Computed values

Formula & Symmetry & System & Theory & Remark & Result \\
\hline
HCO on O-precovered Rh(111) (7.9 O/nm²) & - & 1.01 nm² cell & rev-vdW-DF2 & the layer rearranges into a higher form than its reference, and a lower one may exist; the search may have missed a lower arrangement of the layer & net Bader charge on the adsorbate -0.13 e; work function change on adsorption -0.34 eV; highest harmonic wavenumber of the adsorbate 2876 cm-1 \\
the aqueous equilibrium [Ru(H2O)6]²⁺ + C2H4NO2⁻ ⇌ [Ru(C2H4NO2)(H2O)4]⁺ + 2 H2O & - & ligand, in any protonation state: glycinate & r²SCAN-D4/SMD//B3LYP-D4 with 12 explicit outer waters & the same calculation in ωB97M-V/SMD missed its lab check; the method's mean absolute error on like measurements is 1.9 log units; a structure keeps a stray imaginary mode & log10 of the binding constant at 25 °C 11.9 \\
amorphous In-Zn oxide (In:Zn = 1:5) & - & Zn atom (with a share of the trapped electrons; neighbours O at 1.94, 1.94 and 2.03 Å; nearest metal In at 2.68 Å; 1.68 Å from the defect) at an O vacancy (charge 0; the missing O was bonded to 1 In and 4 Zn; nearest metals Zn at 1.7 Å, Zn at 1.7 Å, In at 2.3 Å, Zn at 2.3 Å and Zn at 2.4 Å) & HSE06 ΔSCF on r²SCAN geometries & not checked against measurements; a learned potential made the glass; it may ionize in a larger cell & core-level Zn 2p binding-energy shift (relative to its element's mean in the defect-free film) -0.15 eV \\
monoclinic HfO2 & P2_1/c & strontium replacing hafnium, net spin 1 μB at charge +1 and 0 μB at charge 0, in a metastable form at charge 0 & HISS & such values missed their lab check & emission width at 0 K (electron capture at charge +1) 0.59 eV \\
magnesium–titanium neutral-atom pair in isolation & - & lowest electronic state found, the interaction energy over the bare nuclei's repulsion & scalar-relativistic r²SCAN & not checked against measurements; r2SCAN's free Ti atom has a configuration that isn't the lowest in CCSD(T) & screening function (0.8 Å apart) 0.0310; screening function (0.9 Å apart) 0.0240; screening function (1 Å apart) 0.0178; screening function (1.1 Å apart) 0.0129; screening function (1.2 Å apart) 0.00928; screening function (1.3 Å apart) 0.00680 \\
gaseous SnH(OH)3 & - & name: hydridotrihydroxotin & ωB97M-V//ωB97X-D3(BJ) & - & change in the cation's energy on relaxing from the neutral's geometry -1.00 eV \\
elementary step CH2CHCHCH2* + O* → CH2CHCHCH* + OH* on Ru(10-15) & - & - & RPBE//rev-vdW-DF2 & - & activation barrier from the separately adsorbed reactants 2.22 eV \\
SiH2CH3* → CH3* + SiH2* on the Si-terminated TiSi(210) surface (b < c < a) & - & - & optB88-vdW//rev-vdW-DF2 & not checked against measurements & reaction energy (each species adsorbed separately) 0.63 eV \\
clean Mo(110) surface & - & MoOCl4 adsorbed on a full inhibitor layer of acetic acid (bound by AcOH → C2H3O* + O* + ½ H2; 3.9 per nm²), 1.54 nm² cell & transition-state theory on rev-vdW-DF2//r²SCAN+rVV10 & not checked against measurements; with estimated vibrations & Arrhenius activation energy of molecular desorption (400 °C) 1.47 eV; log10 of the rate constant of molecular desorption in s⁻¹ (250 °C) 3.4; log10 of the rate constant of molecular desorption in s⁻¹ (400 °C) 6.6; log10 of the rate constant of molecular desorption in s⁻¹ (550 °C) 8.6 \\
a-TiO2 (4.1 OH/nm²) & - & reaction C4H9S* + H2O → BuSH + OH* at a full inhibitor layer of butanethiol (bound by BuSH + OH* → C4H9S* + H2O; 2.7 per nm²), 1.46 nm² cell, gas at 10 Pa & transition-state theory on optB88-vdW//r²SCAN+rVV10 & r2SCAN+rVV10 missed its lab check on layers' densities and losses; one patch of a glass that a learned potential made & Arrhenius activation energy of the reaction from the adsorbed state (250 °C) 0.49 eV; log10 of the rate constant of the reaction from the adsorbed state in s⁻¹ (250 °C) 7.8; log10 of the reverse rate constant in s⁻¹ (250 °C) 6.4; Arrhenius activation energy of desorption of the gaseous product (250 °C) 1.03 eV; log10 of the rate constant of desorption of the gaseous product in s⁻¹ (250 °C) 7.3; log10 of the reaction probability per collision (250 °C) -1.8 \\
the gas-phase reaction Mo(NEt2)4 → Mo(NHEt)(NEt2)3 + C2H4 & - & - & r²SCAN-D4//PBE0-D3(BJ) & not checked against measurements & reaction enthalpy at 298 K 84.1 kJ/mol \\
gaseous Ru(acac)2(CO)2 & - & acac: acetylacetonate & ωB97X-D3(BJ) & - & dipole moment 2.99 D \\
bare Pt(111) surface & - & ordered monolayer of the thiol C4H10S (R-SH → RS* + ½ H2, R = butyl), 3.75 molecules per nm², 1 per cell & BEEF-vdW on rev-vdW-DF2 geometries & not checked against measurements & reaction energy per molecule (from the uncoated surface and the gas, negative if favourable) -1.31 eV; work function of the uncoated surface 5.91 eV \\
Ga2O3 in the amorphous state & - & Ga atom (with a share of the trapped electrons; neighbours O at 1.91, 1.93 and 2.10 Å; nearest metal Ga at 2.48 Å; 3.69 Å from the defect) at interstitial H (charge -1; as a hydroxyl; nearest metals Ga at 2.4 Å, Ga at 2.7 Å, Ga at 3.6 Å, Ga at 3.7 Å and Ga at 3.7 Å) & HSE06 on r²SCAN geometries & such values missed their lab check; a learned potential made the glass; metals trap two of the electrons, and in HSE06 such forms are almost never as stable as charge +1 & quadrupole coupling C_Q of ⁷¹Ga -37.0 MHz; field-gradient asymmetry η 0.44 \\
formation of RuH(CH3)(CO)3 from Ru(CO)3 and CH4 by gas-phase oxidative addition & - & - & ωB97M-V//ωB97X-D3(BJ) & this method missed its lab check on activation energies; part of the path wasn't followed, so the barrier may be higher & transition-state enthalpy at 298 K (relative to the separated reactants, singlet path) -7.5 kJ/mol \\
BN & P6_3mc & (10-10) inversion domain boundary with the Holt structure & r²SCAN & not checked against measurements & fault energy 5538 mJ/m² \\
copper (111) surface, bare before adsorption, with 6.1 × 10¹⁴ N atoms/cm² adsorbed & - & 0.66 nm² cell & RPBE//r²SCAN+rVV10 & a rebuilt layer, which a real surface needn't reach; r2SCAN+rVV10 missed its lab check on level shifts & work function 4.60 eV; change in work function from the unmodified surface -0.06 eV \\
AlMe2Cl adsorbed on Ge(100)-(2×1), with one SH and one H on each dimer, and every SH on the same side of the row & - & coverage 0.78 per nm², intact & r²SCAN+rVV10 & - & shortest bond from adsorbate Al to surface S 2.46 Å; shortest hydrogen bond (S-H···Cl, from the surface's H to the acceptor) 2.35 Å; largest change in Al-Cl bond length on adsorption 0.078 Å; largest change in Al-C bond length on adsorption 0.024 Å \\
aqueous-phase scission of the silicon–nitrogen bond in Si(CH3)(NH2)2-NHSiH3 (a molecular model for SiCN) by H3PO4 & - & 3 further explicit waters, etchant at 1 mol/L, associative path & ωB97M-V/SMD//B3LYP-D4 & this method missed its lab check & electronic energy of the reactant complex relative to the separated reactants -91.3 kJ/mol; electronic energy of the first transition state relative to the separated reactants (Si-O forms) -77.6 kJ/mol; electronic energy of the first intermediate relative to the separated reactants (adduct) -114.5 kJ/mol; electronic energy of the second transition state relative to the separated reactants (2 H transfers) -90.8 kJ/mol; electronic energy of the second intermediate relative to the separated reactants (adduct) -150.6 kJ/mol; electronic energy of the third transition state relative to the separated reactants (2 H transfers) -85.3 kJ/mol \\
initially bare Si(100), with buckled dimers (p(2×2)), then modified (added F: 3.4 per nm²) & - & recoil ejection of SiF from the surface, kick along the outward normal to the group SiF as a whole, which has 3 Si-Si bonds to the surface and whose Si lies 1.52 Å below the highest atom, 1.18 nm² cell at 0 K & PBEsol on r²SCAN geometries & the same calculation in r2SCAN missed its lab check on differences between elements' cohesive energies & frozen-atom removal energy (to take neutral SiF far away with every atom frozen) 6.14 eV \\
amorphous oxide with a metal composition of In:Ga:Zn = 1:1:2 & - & O atom (bonded to 2 In and 1 Zn; 3.61 Å from the defect) at an O vacancy (charge 0; the missing O was bonded to 1 Ga and 2 Zn; nearest metals Ga at 1.5 Å, Zn at 1.6 Å, Zn at 1.7 Å, Zn at 3.2 Å and Ga at 3.3 Å) & r²SCAN & such values missed their lab check; a learned potential made the glass & quadrupole coupling C_Q of ¹⁷O 5.26 MHz; field-gradient asymmetry η 0.57 \\
a-InGaZnO4 (6.9 OH/nm²) & - & surface Ga atom (bonded to 4 O, and to Cl of the adsorbate; 2.0 Å below the adsorbate-free surface's top heavy atom) beside reacted TaCl5 (split into Cl4Ta (on In and O) and Cl (on Ga)), coverage 0.86 per nm² & r²SCAN ΔSCF on r²SCAN+rVV10 geometries & its lab check passed, but had no case like this; one small patch, and a learned potential made the glass; the surface is metastable, as it has a lower form; its calibration, in a metal, may not carry over; other products may be lower & core-level Ga 2p3/2 binding energy (from the vacuum level of the adsorbate-free surface, calibrated to one measured line) 1121.95 eV \\
rock salt Al0.83Sc0.17N with In on 16.7% of the cation sites & - & stress-free, one quasi-random Al32Sc8In8N48 cell & r²SCAN+rVV10 & not checked against measurements & lattice constant a 4.244 Å \\
wurtzite AlN co-doped with Sr (4.17% of cation sites) and Sn (4.17% of cation sites) & - & stress-free, one quasi-random Al44Sr2Sn2N48 cell & r²SCAN+rVV10 & this method missed its lab check & optical permittivity perpendicular to c 4.42; optical permittivity along c 4.59 \\
SiGe (F-43m) with C on 1.56% of the Ge sites (3.7×10²⁰ cm⁻³) & - & ordered alloy, periodic array of neutral dopants, at the undoped r2SCAN lattice, no spin-orbit coupling & TASK on r²SCAN geometries & the same calculation in HSE06 missed its lab check; other states lie between the host-like edges & calculated change in the band gap on doping (between the host-like band edges) -0.032 eV \\
isolated slab with 7 metal-atom layers built from bulk non-polar Pbcn Hf0.5Zr0.5O2 in the (101) orientation & - & indexed on a 4.9 × 5.7 × 5.2 Å cell, Hf and Zr in alternate planes, bare & LDA on r²SCAN+rVV10 geometries & not checked against measurements & surface energy (mean of both faces) 1.69 J/m2; energy relative to the bulk monoclinic (P21/c) phase 811.5 meV per cation; energy of the crystal that it was cut from relative to the bulk monoclinic (P21/c) phase 194.4 meV per cation; magnitude of the difference between its faces' vacuum levels 0.00 eV \\
solid Os3(CO)12 & - & molecular crystal, space group P21/c, 4 formula units per primitive cell & rev-vdW-DF2 & - & density 3.610 g/cm³; lattice constant along the unique axis 14.680 Å; lowest optical phonon wavenumber at Γ 20 cm-1 \\
Y–Ce co-doped polar o-phase Hf0.5Zr0.5O2 (Pca2_1) with Y on 12.5% and Ce on 6.25% of cation sites, compensated by vacancies on 3.12% of O sites & - & stress-free, one quasi-random Hf13Zr13Y4Ce2O62 cell & PBEsol & the polar phase is strongly distorted; a more distorted form of the stress-free polar phase is lower & lattice constant a 5.228 Å; lattice constant b 5.118 Å; lattice constant c 5.132 Å \\
the gas-phase dissociative ionization e⁻ + Ta(NEtMe)3 → Ta(NEtMe)2⁺ (rearranged) + NEtMe + 2 e⁻ & - & - & ωB97M-V//ωB97X-D3(BJ) & not checked against measurements; a ground state's spin is unsure & thermochemical threshold energy at 0 K 9.18 eV \\
W & Im-3m & silicon on the tungsten sublattice at the γus configuration for (112) slip by 1/2[11-1] & RPBE on r²SCAN geometries & not checked against measurements & segregation energy (on the site nearest the fault plane, negative if bound) -1.116 eV \\
reaction of OH⁻ with GeH(GeH3)2-H (a germanium cluster model) in water that breaks the Ge–H bond & - & 6 further explicit waters, etchant at 1 mol/L, direct path with no adduct & r²SCAN-D4/SMD//B3LYP-D4 & this method missed its lab check; ωB97M-V's barriers for Ge and SiGe are far above those from measured etch rates & Gibbs energy barrier at 25 °C (largest rise from the reactants or any minimum reached first) 119.5 kJ/mol; log10 of the Eyring rate per bond in s⁻¹ (25 °C, 1 mol/L of etchant) -8.1 \\
H_O substitution in the TiN(001)/amorphous HfO2/TiN(001) sandwich containing 5.2 extra O per nm² & - & 9.5 Å from the electrode's outer plane at interface 1, in the amorphous HfO2, at a site bonded to 4 Hf, 8.6×10¹³ per cm² & r²SCAN & one site in one model & charge state at the electrode's Fermi level 1 e; number of Bader electrons that the electrode gains from the defect 0.34; Bader charge of the H atom -0.65 e; length of the H atom's shortest bond, to Hf 2.11 Å \\